{"formula": "polar orthorhombic hafnium oxide", "sg": "Pca2_1", "case": "point defect W_Hf, charge -2, spin 1, about C1 symmetry, nucleus: Hf with 7 O at 2.04 to 2.30 Å and 1 W at 2.88 Å, 2.88 Å from the atom with the most spin", "xc": "hybrid DFT (HSE06)", "remark": "hardly checked against measurements for such a metal; this charge is never the stable one; the electron may be partly the host's own; the isotropic part lacks core polarization", "isotropic hyperfine coupling constant of ¹⁷⁷Hf [MHz]": -9.38, "¹⁷⁷Hf anisotropic hyperfine parameter b (A∥ = a + 2b) [MHz]": -0.94}